First-principles data

| Formula | Symmetry | Case | Method | Result |
|---|---|---|---|---|
| wurtzite CdTe | - | +1.5% shear, axes [0001] and [1-100] | PBE | nearest-neighbor distance averaged over all atoms 2.853 angstrom; shortest center-to-vertex distance in the Te coordination polyhedron 2.852 angstrom; longest Te–neighbour distance in the first coordination sphere 2.861 angstrom |
| Ni2Ge | Pnma | -3% biaxial strain in the (100) plane, other dimensions held | PBE | nearest-neighbor distance averaged over all atoms 2.336 angstrom; shortest center-to-vertex distance in the Ge coordination polyhedron 2.313 angstrom; longest Ge–neighbour distance in the first coordination sphere 2.829 angstrom |
| TaNb4CrN6 | P3m1 | +1.6% uniaxial strain along [11-20], other dimensions held | r2SCAN | nearest-neighbor distance averaged over all atoms 2.190 angstrom; shortest center-to-vertex distance in the Nb coordination polyhedron 2.204 angstrom; longest Nb–neighbour distance in the first coordination sphere 2.242 angstrom |
| In4TeSe2S | P3m1 | - | PBE+D3(BJ) | nearest-neighbor distance averaged over all atoms 2.680 angstrom; lattice constant a 4.073 angstrom; unit cell dimension c 16.64 angstrom; average distance from the In site to its 4 nearest neighbors 2.711 angstrom |
| coesite (SiO₂) | - | +2.25% (001) biaxial strain, out-of-plane dimension fixed | r2SCAN | nearest-neighbor distance averaged over all atoms 1.623 angstrom; shortest center-to-vertex distance in the Si coordination polyhedron 1.619 angstrom; longest Si–neighbour distance in the first coordination sphere 1.632 angstrom |
| GaAl₂PAs₂ | P3m1, no. 156 | uniaxial ε_[0001] = +1.5%, ε_⊥ = 0 | PBE | nearest-neighbor distance averaged over all atoms 2.446 angstrom; shortest center-to-vertex distance in the As coordination polyhedron 2.470 angstrom; longest As–neighbour distance in the first coordination sphere 2.509 angstrom |
| La₂CrO₆ | I-42m, no. 121 | -1.5% (001) biaxial strain, out-of-plane dimension fixed | PBE | nearest-neighbor distance averaged over all atoms 1.987 angstrom; shortest center-to-vertex distance in the La coordination polyhedron 2.410 angstrom; longest La–neighbour distance in the first coordination sphere 2.433 angstrom |
| YInAlN₃ | P2₁, no. 4 | +2.4% shear, axes [100] and [010] | PBEsol | nearest-neighbor distance averaged over all atoms 1.997 angstrom; shortest center-to-vertex distance in the N coordination polyhedron 1.880 angstrom; longest N–neighbour distance in the first coordination sphere 1.922 angstrom |
| Ag₂SiTeO₆ | R3, no. 146 | +3.6% (0001) biaxial strain, out-of-plane dimension fixed | LDA | nearest-neighbor distance averaged over all atoms 1.950 angstrom; shortest center-to-vertex distance in the Si coordination polyhedron 1.822 angstrom; longest Si–neighbour distance in the first coordination sphere 1.843 angstrom |
| La2PtO4 | I4/mmm | on the lattice of La2CuO4 | PBEsol | nearest-neighbor distance averaged over all atoms 2.185 angstrom; average distance from the Pt site to its 4 nearest neighbors 1.981 angstrom |
| CoSi | Pm-3m, no. 221 | in the RuSi lattice | PBE | nearest-neighbor distance averaged over all atoms 2.543 angstrom; average distance from the Co site to its 8 nearest neighbors 2.543 angstrom |
| GeI2 | - | sheet, on the lattice of SnI2 | PBE | nearest-neighbor distance averaged over all atoms 3.098 angstrom; distance between the outermost atomic planes 3.240 angstrom; average distance from the Ge site to its 6 nearest neighbors 3.098 angstrom |
| InS | Pnnm | +4.5% shear strain between [100] and [001] | r2SCAN | nearest-neighbor distance averaged over all atoms 2.526 angstrom; shortest center-to-vertex distance in the In coordination polyhedron 2.526 angstrom; longest In–neighbour distance in the first coordination sphere 2.799 angstrom |
| ordered Ge₀.₂₅Si₀.₇₅ | Pmn2₁, no. 31 | +1.5% (001) biaxial strain, out-of-plane dimension fixed | PBEsol | nearest-neighbor distance averaged over all atoms 2.384 angstrom; shortest center-to-vertex distance in the Ge coordination polyhedron 2.414 angstrom; longest Ge–neighbour distance in the first coordination sphere 2.427 angstrom |
| Sr3TiMoO7 | I4mm | +1.6% uniaxial strain along [100], other dimensions held | PBEsol | nearest-neighbor distance averaged over all atoms 2.112 angstrom; shortest center-to-vertex distance in the Mo coordination polyhedron 1.948 angstrom; longest Mo–neighbour distance in the first coordination sphere 2.061 angstrom |
| WPCl | - | nanosheet, biaxial strain ε_∥ = +1% | PBEsol | nearest-neighbor distance averaged over all atoms 2.457 angstrom; distance between the outermost atomic planes 3.322 angstrom; shortest center-to-vertex distance in the Cl coordination polyhedron 2.472 angstrom; longest Cl–neighbour distance in the first coordination sphere 2.472 angstrom |
| Mn3HgSTe3 | P3m1 | on the lattice of Mg3HgSTe3 | PBEsol | nearest-neighbor distance averaged over all atoms 2.646 angstrom; mean first-shell distance ⟨R⟩ for the Mn site 2.666 angstrom |
| InGa₂As₃ | P3m1, no. 156 | in the InGa₂P₃ lattice | PBEsol | nearest-neighbor distance averaged over all atoms 2.386 angstrom; average distance from the As site to its 4 nearest neighbors 2.421 angstrom |
| LaTe₃ | - | nanosheet, biaxial strain ε_∥ = +0.5% | PBE | nearest-neighbor distance averaged over all atoms 3.214 angstrom; distance between the outermost atomic planes 9.534 angstrom; shortest center-to-vertex distance in the La coordination polyhedron 3.281 angstrom; longest La–neighbour distance in the first coordination sphere 3.436 angstrom |
| GeTiO4 | P21 | - | LDA | nearest-neighbor distance averaged over all atoms 1.763 angstrom; β angle of the conventional unit cell 90.38 deg; average distance from the Ti site to its 4 nearest neighbors 1.796 angstrom |
| SiGe5N8 | Pm | +3% biaxial strain in the (001) plane, other dimensions held | r2SCAN | nearest-neighbor distance averaged over all atoms 1.837 angstrom; shortest center-to-vertex distance in the Si coordination polyhedron 1.754 angstrom; longest Si–neighbour distance in the first coordination sphere 1.827 angstrom |
| ZnNi₂O₄ | Imma, no. 74 | in the ZnV₂O₄ lattice | PBEsol | nearest-neighbor distance averaged over all atoms 1.962 angstrom; average distance from the Ni site to its 6 nearest neighbors 1.966 angstrom |
| Cd3ZnS4 | P-43m | +4.5% shear strain between [001] and [110] | PBEsol | nearest-neighbor distance averaged over all atoms 2.404 angstrom; shortest center-to-vertex distance in the S coordination polyhedron 2.329 angstrom; longest S–neighbour distance in the first coordination sphere 2.524 angstrom |
| WSe₂ | - | nanosheet | PBEsol | nearest-neighbor distance averaged over all atoms 2.524 angstrom; distance between the outermost atomic planes 3.348 angstrom; lattice constant a 3.271 angstrom; average distance from the Se site to its 3 nearest neighbors 2.524 angstrom |